{"compound": "Bi2TiAlO6", "space_group": "Amm2", "system": "-1% uniaxial strain along [010]", "method": "SevenNet-0 (machine-learned potential)", "ΔE vs. the undeformed cell [meV atom⁻¹]": 0.607, "uniaxial stress (tension positive) [GPa]": -1.585}
{"compound": "trigonal Te", "space_group": "P3121, trigonal", "system": "+1.5% uniaxial strain along [11-20]", "method": "DFT (LDA)", "ΔE vs. the undeformed cell [meV atom⁻¹]": 0.721, "uniaxial stress (tension positive) [GPa]": 0.466}
{"compound": "ordered Ge0.25Si0.75", "space_group": "Fmm2, orthorhombic", "system": "-1.5% uniaxial strain along [001], other dimensions held", "method": "DFT-PBEsol", "ΔE vs. the undeformed cell [meV atom⁻¹]": 1.907, "uniaxial stress (tension positive) [GPa]": -1.847}
{"compound": "ordered Hf0.25Zr0.75O2", "space_group": "Amm2, orthorhombic", "system": "+1.5% biaxial strain in the (001) plane", "method": "DFT (r2SCAN)", "remark": "doubtful: it includes the strain energy of another functional's geometry", "ΔE vs. the undeformed cell [meV atom⁻¹]": 16.77}
{"compound": "NaLiAl2O4", "space_group": "C2/m, monoclinic", "system": "+1.2% shear strain between [001] and [010]", "method": "SevenNet-l3i5+D3(BJ) (machine-learned potential)", "ΔE vs. the undeformed cell [meV atom⁻¹]": 0.482, "shear stress σs [GPa]": 1.461}
{"compound": "NbMo3N4", "space_group": "P-6m2, hexagonal", "system": "+0.5% biaxial strain in the (0001) plane", "method": "DFT-PBE", "ΔE vs. the undeformed cell [meV atom⁻¹]": 0.916, "average in-plane stress (tensile positive) [GPa]": 3.156}
{"compound": "HfPtS4", "space_group": "P2/m, monoclinic", "system": "+2% biaxial strain in the (100) plane", "method": "PET-OMAD-S+D3(BJ) (machine-learned potential)", "ΔE vs. the undeformed cell [meV atom⁻¹]": 6.174, "average in-plane stress (tensile positive) [GPa]": 2.608}
{"compound": "PdNiAg2", "space_group": "Pmmm, orthorhombic", "system": "+1.6% biaxial strain in the (010) plane, other dimensions held", "method": "EAM (force field)", "ΔE vs. the undeformed cell [meV atom⁻¹]": 6.914, "average in-plane stress (tensile positive) [GPa]": 4.380}
{"compound": "WMoS2Se2", "space_group": "P-6m2", "system": "+1% biaxial strain in the (0001) plane, other dimensions held", "method": "PBE+D3(BJ)", "ΔE vs. the undeformed cell [meV atom⁻¹]": 2.789, "average in-plane stress (tensile positive) [GPa]": 2.539}
{"compound": "FeCo6Pt7", "space_group": "P4/mmm, tetragonal", "system": "-1% biaxial strain in the (001) plane", "method": "MACE-MPA-0 (machine-learned potential)", "ΔE vs. the undeformed cell [meV atom⁻¹]": 2.795, "average in-plane stress (tensile positive) [GPa]": -3.417}
{"compound": "ordered W0.5Mo0.5Se2", "space_group": "P21/m, monoclinic", "system": "+2.4% uniaxial strain along [100], other dimensions held", "method": "SevenNet-l3i5+D3(BJ) (machine-learned potential)", "ΔE vs. the undeformed cell [meV atom⁻¹]": 4.517, "uniaxial stress (tension positive) [GPa]": 2.875}
{"compound": "NbMoTe4", "system": "2D sheet, +4% biaxial strain in its plane", "method": "CHGNet 0.3.0 (machine-learned potential)", "ΔE vs. the undeformed cell [meV atom⁻¹]": 7.058, "mean normal membrane stress (tension positive) [N/m]": 0.310}
{"compound": "AgCuS2", "space_group": "P21/c, monoclinic", "system": "+1.5% biaxial strain in the (001) plane, other dimensions held", "method": "PET-OMat-S (machine-learned potential)", "remark": "doubtful: it relaxed to a cell whose proportions differ from the given one's by over 8%", "ΔE vs. the undeformed cell [meV atom⁻¹]": 3.048, "average in-plane stress (tensile positive) [GPa]": 1.672}
{"compound": "MoSeTe", "space_group": "P63mc, hexagonal", "system": "+0.8% biaxial strain in the (0001) plane", "method": "PBE+D3(BJ)", "ΔE vs. the undeformed cell [meV atom⁻¹]": 1.416, "average in-plane stress (tensile positive) [GPa]": 1.453}
{"compound": "BaSrTi2O6", "space_group": "Cm, monoclinic", "system": "+4.5% shear strain between [100] and [010]", "method": "rigid-ion Morse (force field)", "remark": "doubtful", "ΔE vs. the undeformed cell [meV atom⁻¹]": 4.266, "shear stress σs [GPa]": 2.449}
{"compound": "Li2AgBi", "space_group": "F-43m, cubic", "system": "+1.5% uniaxial strain along [001], other dimensions held", "method": "PET-OMat-S (machine-learned potential)", "ΔE vs. the undeformed cell [meV atom⁻¹]": 0.555, "uniaxial stress (tension positive) [GPa]": 0.577}
{"compound": "WTiC", "space_group": "Pna21, orthorhombic", "system": "-0.75% biaxial strain in the (001) plane", "method": "MACE-MPA-0 (machine-learned potential)", "ΔE vs. the undeformed cell [meV atom⁻¹]": 2.055, "average in-plane stress (tensile positive) [GPa]": -3.502}
{"compound": "In2PAs", "space_group": "Cm", "system": "+1% uniaxial strain along [100]", "method": "MACE-MPA-0 (machine-learned potential)", "ΔE vs. the undeformed cell [meV atom⁻¹]": 0.620, "uniaxial stress (tension positive) [GPa]": 0.691}
{"compound": "ordered Sr0.25Ca0.75F2", "space_group": "Pm-3m, cubic", "system": "+3% uniaxial strain along [111], other dimensions held", "method": "DFT-PBEsol", "ΔE vs. the undeformed cell [meV atom⁻¹]": 3.662, "uniaxial stress (tension positive) [GPa]": 3.336}
{"compound": "GeC", "system": "sheet, +1.6% uniaxial strain along a shortest lattice vector, other dimensions held", "method": "MS2", "ΔE vs. the undeformed cell [meV atom⁻¹]": 5.762, "uniaxial membrane stress (negative in compression) [N/m]": 2.579}
{"compound": "ordered AlSe0.5S0.5", "system": "2D sheet, +2% biaxial strain in its plane", "method": "PET-OMat-S (machine-learned potential)", "ΔE vs. the undeformed cell [meV atom⁻¹]": 6.779, "mean normal membrane stress (tension positive) [N/m]": 1.758}
{"compound": "In6GaP5As2", "space_group": "I4mm, tetragonal", "system": "+2.4% biaxial strain in the (001) plane", "method": "PET-OMat-S (machine-learned potential)", "ΔE vs. the undeformed cell [meV atom⁻¹]": 9.924, "average in-plane stress (tensile positive) [GPa]": 2.904}
{"compound": "WMoS4", "system": "sheet, +4% biaxial strain in its plane", "method": "DFT (r2SCAN)", "ΔE vs. the undeformed cell [meV atom⁻¹]": 48.43, "mean normal membrane stress (tension positive) [N/m]": 6.296}
{"compound": "HfO2", "space_group": "P42/nmc", "system": "-1.6% uniaxial strain along [100]", "method": "DFT (r2SCAN)", "ΔE vs. the undeformed cell [meV atom⁻¹]": 2.181, "uniaxial stress (tension positive) [GPa]": -3.957}